DFT results

- MnCu₆La₄S₁₀ (P1̄, No. 2): r2SCAN meta-GGA rms displacement at 298 K (La, a) 0.089 Å, rms displacement at 298 K (La, b) 0.080 Å, rms displacement at 298 K (La, c) 0.092 Å, rms displacement at 298 K (Cu, a) 0.121 Å, rms displacement at 298 K (Cu, b) 0.127 Å, rms displacement at 298 K (Cu, c) 0.127 Å
- beta-GeS₂: r2SCAN+rVV10 rms displacement at 298 K (Ge, a) 0.120 Å, rms displacement at 298 K (Ge, b) 0.113 Å, rms displacement at 298 K (Ge, c) 0.162 Å, rms displacement at 298 K (S, a) 0.153 Å, rms displacement at 298 K (S, b) 0.144 Å, rms displacement at 298 K (S, c) 0.176 Å
- PtPdS₂ (Pmmm, No. 47): r2SCAN meta-GGA rms displacement at 298 K (Pd, a) 0.083 Å, rms displacement at 298 K (Pd, b) 0.094 Å, rms displacement at 298 K (Pd, c) 0.071 Å, rms displacement at 298 K (Pt, a) 0.095 Å, rms displacement at 298 K (Pt, b) 0.074 Å, rms displacement at 298 K (Pt, c) 0.070 Å
- NbAs (I4₁md, No. 109): r2SCAN meta-GGA rms displacement at 298 K (Nb, c) 0.056 Å, rms displacement at 298 K (Nb, perpendicular to c) 0.054 Å, rms displacement at 298 K (As, c) 0.061 Å, rms displacement at 298 K (As, perpendicular to c) 0.058 Å
- C36 HfZn2 (P63/mmc): r2SCAN meta-GGA rms displacement at 298 K (Hf, c) 0.067 Å, rms displacement at 298 K (Hf, perpendicular to c) 0.068 Å, rms displacement at 298 K (Zn, c) 0.080 Å, rms displacement at 298 K (Zn, perpendicular to c) 0.080 Å
- ScAgCaF₆ (P4₂nm, No. 102): r2SCAN meta-GGA rms displacement at 298 K (Ag, c) 0.124 Å, rms displacement at 298 K (Ag, perpendicular to c) 0.166 Å, rms displacement at 298 K (Ca, c) 0.105 Å, rms displacement at 298 K (Ca, perpendicular to c) 0.120 Å, rms displacement at 298 K (Sc, c) 0.100 Å, rms displacement at 298 K (Sc, perpendicular to c) 0.107 Å
- yavapaiite-type BaGeP₂O₈: r2SCAN meta-GGA rms displacement at 298 K (P, a) 0.065 Å, rms displacement at 298 K (P, b) 0.060 Å, rms displacement at 298 K (P, c) 0.066 Å, rms displacement at 298 K (O, a) 0.091 Å, rms displacement at 298 K (O, b) 0.091 Å, rms displacement at 298 K (O, c) 0.088 Å
- TlNdMo2O8 (P4/nnc): r2SCAN meta-GGA rms displacement at 298 K (Tl, c) 0.168 Å, rms displacement at 298 K (Tl, perpendicular to c) 0.169 Å, rms displacement at 298 K (Nd, c) 0.079 Å, rms displacement at 298 K (Nd, perpendicular to c) 0.080 Å, rms displacement at 298 K (Mo, c) 0.077 Å, rms displacement at 298 K (Mo, perpendicular to c) 0.088 Å
- Ti₂ScN₂ (Immm, No. 71): r2SCAN meta-GGA rms displacement at 298 K (Sc, a) 0.055 Å, rms displacement at 298 K (Sc, b) 0.075 Å, rms displacement at 298 K (Sc, c) 0.054 Å, rms displacement at 298 K (Ti, a) 0.056 Å, rms displacement at 298 K (Ti, b) 0.050 Å, rms displacement at 298 K (Ti, c) 0.060 Å
- NiCuF₄ (P2₁/c, No. 14): r2SCAN+U rms displacement at 298 K (Cu, a) 0.078 Å, rms displacement at 298 K (Cu, b) 0.086 Å, rms displacement at 298 K (Cu, c) 0.088 Å, rms displacement at 298 K (Ni, a) 0.074 Å, rms displacement at 298 K (Ni, b) 0.078 Å, rms displacement at 298 K (Ni, c) 0.077 Å
- MgZr(PO4)2·4H2O (P-1): r2SCAN meta-GGA rms displacement at 298 K (H, a) 0.196 Å, rms displacement at 298 K (H, b) 0.210 Å, rms displacement at 298 K (H, c) 0.202 Å, rms displacement at 298 K (P, a) 0.076 Å, rms displacement at 298 K (P, b) 0.079 Å, rms displacement at 298 K (P, c) 0.074 Å
- CrLaAsO (P4/nmm, No. 129): r2SCAN meta-GGA rms displacement at 298 K (O, c) 0.097 Å, rms displacement at 298 K (O, perpendicular to c) 0.077 Å
- Ni₂ZnO₄ (I4₁/a, No. 88): r2SCAN+U rms displacement at 298 K (Zn, c) 0.072 Å, rms displacement at 298 K (Zn, perpendicular to c) 0.072 Å, rms displacement at 298 K (Ni, c) 0.057 Å, rms displacement at 298 K (Ni, perpendicular to c) 0.058 Å, rms displacement at 298 K (O, c) 0.070 Å, rms displacement at 298 K (O, perpendicular to c) 0.071 Å
- Zr₃HfO₈ (P1̄, No. 2): r2SCAN meta-GGA rms displacement at 298 K (Hf, a) 0.054 Å, rms displacement at 298 K (Hf, b) 0.053 Å, rms displacement at 298 K (Hf, c) 0.052 Å, rms displacement at 298 K (Zr, a) 0.055 Å, rms displacement at 298 K (Zr, b) 0.054 Å, rms displacement at 298 K (Zr, c) 0.053 Å
- 6H-Ru₂NiBa₃O₉: r2SCAN+U rms displacement at 298 K (O, c) 0.088 Å, rms displacement at 298 K (O, perpendicular to c) 0.089 Å
- Co₂C (Pnnm, No. 58): r2SCAN meta-GGA rms displacement at 298 K (Co, a) 0.063 Å, rms displacement at 298 K (Co, b) 0.064 Å, rms displacement at 298 K (Co, c) 0.061 Å, rms displacement at 298 K (C, a) 0.072 Å, rms displacement at 298 K (C, b) 0.071 Å, rms displacement at 298 K (C, c) 0.060 Å